subsurface interstitial F under the Si-terminated Mo3Si(110) surface, the most weakly bound atom of an adsorbed layer of 4.4 F atoms/nm² (3 per cell), with the others left on the surface, most stable site 2.15 to 4.3 Å deep / rev-vdW-DF2 / vibrational frequency of F in the fixed host (lowest of three modes) 326 cm⁻¹ / vibrational frequency of F in the fixed host (middle of three modes) 372 cm⁻¹ / vibrational frequency of F in the fixed host (highest of three modes) 490 cm⁻¹
transition state for diffusion of F into the N-terminated ε-TaN(10-11) surface, F areal density 1.2 × 10¹⁴ cm⁻², lowest-energy subsurface site no deeper than 2.15 Å ↔ lowest-energy site at 2.15–4.3 Å depth / rev-vdW-DF2 (remark: the saddle leads to a state with a displaced host atom) / vibrational frequency of F in the fixed host (lower of two modes across the path) 312 cm⁻¹ / vibrational frequency of F in the fixed host (higher of two modes across the path) 720 cm⁻¹
subsurface interstitial F under the Pd(111) surface, the most weakly bound atom of an adsorbed layer of 10.1 F atoms/nm² (6 per cell), with the others left on the surface, most stable site up to 2.15 Å deep / rev-vdW-DF2 (remark: a host atom moved far off its site; metastable, as a structure with a displaced host atom lies lower) / vibrational frequency of F in the fixed host (lowest of three modes) 174 cm⁻¹ / vibrational frequency of F in the fixed host (middle of three modes) 237 cm⁻¹ / vibrational frequency of F in the fixed host (highest of three modes) 424 cm⁻¹
additional F atom in a-Cu50Ta50, one cell, ground-state site, nearby Ta at 2.11, 2.15, 2.24 and 2.57 Å / r2SCAN meta-GGA (remark: a learned potential made the glass) / vibrational frequency of F in the fixed host (lowest of three modes) 218 cm⁻¹ / vibrational frequency of F in the fixed host (middle of three modes) 343 cm⁻¹ / vibrational frequency of F in the fixed host (highest of three modes) 373 cm⁻¹
an extra F atom in amorphous Ru80P20, in one cell, at the highest saddle of the easiest endless path, with nearby atoms Ru 2.09, Ru 2.16, Ru 2.19, Ru 2.24 Å away / r2SCAN meta-GGA (remark: a learned potential made the glass; no mode is imaginary here, as the unstable one also moves the host) / vibrational frequency of F in the fixed host (lowest of three modes) 191 cm⁻¹ / vibrational frequency of F in the fixed host (middle of three modes) 315 cm⁻¹ / vibrational frequency of F in the fixed host (highest of three modes) 453 cm⁻¹
additional F atom in a-Al60Ti40, in one cell, at the highest saddle of the easiest endless path, with nearby atoms Al 1.91, Al 1.99, Ti 2.09 Å away / r2SCAN meta-GGA (remark: a learned potential made the glass; no mode is imaginary here, as the unstable one also moves the host) / vibrational frequency of F in the fixed host (lowest of three modes) 81 cm⁻¹ / vibrational frequency of F in the fixed host (middle of three modes) 248 cm⁻¹ / vibrational frequency of F in the fixed host (highest of three modes) 288 cm⁻¹